Compound & System & Theory & Remark & Base-10 logarithm of the uptake rate on Ru(0001) relative to SiOCH at 150 °C & Base-10 logarithm of the uptake rate on Ru(0001) relative to SiOCH at 250 °C & Base-10 logarithm of the uptake rate on Ru(0001) relative to SiOCH at 350 °C \\
\hline
clean Ru(0001) vs. methylated amorphous SiO2 as a proxy for SiOCH, with Si-CH3 and OH densities of 2.8 and 1.4 nm⁻² & initial uptake of dicarbonyl(cyclopentadienyl)(ethyl)ruthenium after the inhibitor (dimethylamino)trimethylsilane (100 Pa; a layer with a one-molecule gap in each cell wherever it stays, which leaves SiOCH with none), under 10 Pa of precursor & transition-state theory on optB88-vdW//r²SCAN+rVV10 (no better than guessing on published processes) & r2SCAN+rVV10 missed its lab check on sticking probabilities; first steps on ideal surfaces, not a film's selectivity; one patch of a glass that a learned potential made; the slab may have a lower form; this approach missed its lab check on selectivity; uptake on Ru(0001) may be too high & 11.5 & 9.4 & 8.1 \\